At the ωB97X-D3(BJ) level, the reactant complex of the gas-phase oxidative addition Ru(CO)4 + HBr → RuHBr(CO)4 (singlet) shows a Br–H distance (bond broken in the reaction) of 1.43 Å, a bond order (Mayer) of the Br–H bond broken on going from reactants to products of 0.95, a Ru-Br internuclear distance for the bond formed in going from reactants to products of 2.66 Å, a Mayer bond order (MBO) of the Ru–Br bond created during the reaction of 0.43, a Ru-H internuclear distance for the bond formed in going from reactants to products of 3.31 Å and a Mayer bond order (MBO) of the Ru–H bond created during the reaction of 0.00. According to ωB97X-D3(BJ), the reactant complex of the gas-phase oxidative addition Ir(C2H4)Cp + HBr → IrH(C2H4)CpBr (singlet) has a Br–H distance (bond broken in the reaction) of 1.43 Å, a bond order (Mayer) of the Br–H bond broken on going from reactants to products of 0.93, an Ir-Br internuclear distance for the bond formed in going from reactants to products of 2.48 Å, a Mayer bond order (MBO) of the Ir–Br bond created during the reaction of 0.50, an Ir-H internuclear distance for the bond formed in going from reactants to products of 3.19 Å and a Mayer bond order (MBO) of the Ir–H bond created during the reaction of 0.00. According to ωB97X-D3(BJ), the gas-phase oxidative addition of HBr to Ru(dmbd)(CO)2 to give RuH(dmbd)Br(CO)2 (dmbd: 2,3-dimethylbutadiene) (remark: the path may end in a higher isomer of the product) has a bromine–hydrogen distance across the broken bond in the product of 4.18 Å, a MBO of the broken Br–H bond in the product of 0.04, a length of the newly formed Ru–Br bond in the product of 2.60 Å, a Mayer bond order of the new Ru-Br bond in the product of 0.79, a length of the newly formed Ru–H bond in the product of 1.59 Å and a Mayer bond order of the new Ru-H bond in the product of 0.83.